Simulation summary

When Mn at an interstitial site in cubic BAs (at the chemical-potential limit giving the lowest formation energy, Δμ(Mn) = -1.03 eV (elemental reference)) is calculated with r2SCAN with HSE06 band edges (remark: a lower state may be missing; not checked against measurements), the formation energy with Fermi level at valence band top (charge +2) is 3.58 eV, the formation energy with Fermi level at valence band top (charge +1) is 3.77 eV, the formation energy with Fermi level at valence band top (charge 0) is 4.60 eV, the formation energy with Fermi level at valence band top (charge -1) is 6.11 eV and the formation energy with Fermi level in mid gap is 4.60 eV.

We ran r2SCAN+rVV10 with HSE06 band edges + a hydrogenic model with r2SCAN's band mass on Zr incorporated on the Bi sublattice in rhombohedral Bi<sub>2</sub>Se<sub>3</sub> in R-3m (best-case growth conditions for incorporation, μ_Zr = -3.26 eV and μ_Bi = 0 eV with the elemental standard states as zero) (remark: not checked against measurements) and found that its formation energy with Fermi level at valence band top (charge 0) is 0.47 eV.

When La on Sc's site in cubic Sc2O3 in Ia-3 (on the 8a site with 6 O neighbours at a mean 2.12 Å, with the pure elements as reservoirs) is calculated with HSE06 (remark: a hybrid suits this metal reservoir poorly; not checked against measurements), the formation energy with Fermi level at valence band top (charge +2) is 0.49 eV.

We ran r2SCAN with HSE06 band edges on interstitial N in MgZn3Se4 in P-43m (an ordered alloy, in the growth that favours it most, with chemical potentials relative to the elements of -1.03 eV for N) (remark: a lower state may be missing; not checked against measurements) and found that its formation energy with Fermi level at valence band top (charge +3) is 4.16 eV, its formation energy with Fermi level at valence band top (charge +2) is 3.95 eV, its formation energy with Fermi level at valence band top (charge +1) is 3.60 eV, its formation energy with Fermi level at valence band top (charge 0) is 4.37 eV, its formation energy with Fermi level at valence band top (charge -1) is 6.18 eV and its formation energy with Fermi level at valence band top (charge -2) is 9.39 eV.

When Y on Si's site in beta-Si3N4 in P63/m (in the growth that favours it most, with chemical potentials relative to the elements of -3.21 eV for Y and -1.6 eV for Si) is calculated with r2SCAN with HSE06 band edges (remark: not converged with the cell's size; not checked against measurements), the formation energy with Fermi level at valence band top (charge -2) is 12.09 eV.

When Pd on Ti's site in rhombohedral BaTiO3 in R3m (with the pure elements as reservoirs) is calculated with HSE06 (remark: a lower state may be missing; a hybrid suits this metal reservoir poorly; not checked against measurements), the formation energy with Fermi level at valence band top (charge -3) is 16.48 eV.

When Zr on Ca's site in CaF2 in Fm-3m (in the growth that favours it most, with chemical potentials relative to the elements of 0 eV for Zr and -2.43 eV for Ca) is calculated with r2SCAN with HSE06 band edges (remark: not checked against measurements), the formation energy with Fermi level at valence band top (charge -1) is 10.52 eV and the formation energy with Fermi level at valence band top (charge -2) is 19.41 eV.

We ran r2SCAN with HSE06 band edges on Se incorporated on the O sublattice in Y<sub>3</sub>Al<sub>5</sub>O<sub>12</sub> garnet (best-case growth conditions for incorporation, μ_Se = 0 eV and μ_O = -3.04 eV with the elemental standard states as zero) (remark: not checked against measurements) and found that its formation energy with Fermi level at valence band top (charge +2) is -0.34 eV, its formation energy with Fermi level at valence band top (charge +1) is 1.75 eV, its formation energy with Fermi level at valence band top (charge 0) is 3.97 eV and its formation energy with Fermi level in mid gap is 3.97 eV.

When Zn incorporated on the Ga sublattice in Ga<sub>7</sub>AlAs<sub>8</sub> in F-43m (ordered-alloy host, defect on the 24g Wyckoff position with 4 As neighbours (mean distance 2.46 Å), growth extreme that favours the defect, μ_Zn − μ_Zn(elemental) = -0.22 eV, μ_Ga − μ_Ga(elemental) = -0.68 eV) is calculated with r2SCAN with HSE06 band edges (remark: not checked against measurements), the formation energy with Fermi level at valence band top (charge -1) is 0.60 eV and the formation energy with Fermi level in mid gap is -0.14 eV.

When Be incorporated on the La sublattice in A-type La<sub>2</sub>O<sub>3</sub> (best-case growth conditions for incorporation, μ_Be = -4.85 eV and μ_La = -7.53 eV with the elemental standard states as zero) is calculated with r2SCAN with HSE06 band edges (remark: not checked against measurements), the formation energy with Fermi level at valence band top (charge +2) is 0.66 eV, the formation energy with Fermi level at valence band top (charge +1) is 1.52 eV, the formation energy with Fermi level at valence band top (charge -1) is 4.12 eV and the formation energy with Fermi level in mid gap is 1.48 eV.

When Ir incorporated on the Al sublattice in InAlP<sub>2</sub> in P-4m2 (atoms exchanged with reservoirs of the pure elements) is calculated with HSE06 (remark: a hybrid suits this metal reservoir poorly; not checked against measurements), the formation energy with Fermi level at valence band top (charge +2) is 1.57 eV, the formation energy with Fermi level at valence band top (charge -1) is 3.59 eV and the formation energy with Fermi level at valence band top (charge -2) is 5.65 eV.

We ran r2SCAN with HSE06 band edges on N at an interstitial site in B-Nb<sub>2</sub>O<sub>5</sub> in C2/c (at the chemical-potential limit giving the lowest formation energy, Δμ(N) = -1.03 eV (elemental reference)) (remark: a lower state may be missing; not checked against measurements) and found that its formation energy with Fermi level at valence band top (charge -3) is 14.66 eV.

We ran r2SCAN with HSE06 band edges on Re incorporated on the Ga sublattice in GaAl<sub>7</sub>N<sub>8</sub> in Cm (ordered alloy, under the most favorable growth conditions for the defect, Δμ_Re = 0 eV and Δμ_Ga = -0.27 eV relative to the elemental phases) (remark: not checked against measurements) and found that its formation energy with Fermi level at valence band top (charge +2) is -0.64 eV, its formation energy with Fermi level at valence band top (charge +1) is 1.78 eV, its formation energy with Fermi level at valence band top (charge 0) is 5.02 eV, its formation energy with Fermi level at valence band top (charge -1) is 9.33 eV, its formation energy with Fermi level at valence band top (charge -2) is 14.25 eV and its formation energy with Fermi level in mid gap is 4.40 eV.

We ran r2SCAN with HSE06 band edges on B on Si's site in ZrSiO4 in I41/amd (with chemical potentials relative to the elements of 0 eV for B and 0 eV for Si) (remark: not checked against measurements) and found that its formation energy with Fermi level at valence band top (charge +1) is 3.66 eV, its formation energy with Fermi level at valence band top (charge -1) is 5.61 eV and its formation energy with Fermi level in mid gap is 2.38 eV.

We ran r2SCAN with HSE06 band edges on Ar at an interstitial site in beta-MoSi<sub>2</sub> (at the chemical-potential limit giving the lowest formation energy, Δμ(Ar) = 0 eV (elemental reference)) (remark: an unsure finite-size correction; a lower state may be missing; not checked against measurements) and found that its formation energy with Fermi level at valence band top (charge -2) is 15.45 eV.

When C at an interstitial site in Zn<sub>4</sub>SeS<sub>3</sub> in P-43m (ordered alloy, elemental reference states for all atomic chemical potentials) is calculated with HSE06 (remark: a lower state may be missing; not checked against measurements), the formation energy with Fermi level at valence band top (charge -1) is 7.65 eV.